First-principles data

- Ti at the Cu/β-Si<sub>3</sub>N<sub>4</sub> coincidence phase boundary, (111) plane of Cu against (0001) plane of β-Si<sub>3</sub>N<sub>4</sub>, lowest-energy site, one solute atom per 0.50 nm², 9:1 surface unit cell match, twist angle 0°, Si<sub>3</sub>N<sub>4</sub> strain -0.3% and -0.3%: r²SCAN (remark: an idealized interface, with no sites tried inside the Si3N4) distance from the Ti solute to the nearest N atom 1.93 Å, distance from the Ti solute to the nearest Cu atom 2.50 Å, distance from the Ti solute to the nearest Si atom 2.63 Å, Bader charge of the Ti solute 1.49 e, atomic magnetic moment of the Ti solute, Hirshfeld partitioning 0.00 μ_B, titanium solute atomic volume from Voronoi analysis 12.8 Å³